Calculated properties

Q: What does r2SCAN+rVV10 give for the reaction GaMe3 → C3H8Ga* + H* (by C-H scission; GaMe3 = trimethylgallium) on clean Mo(110) surface (1.12 nm² cell) (remark: not checked against measurements)?
A: The reaction energy from the separated reactants to the adsorbed products is -2.44 eV.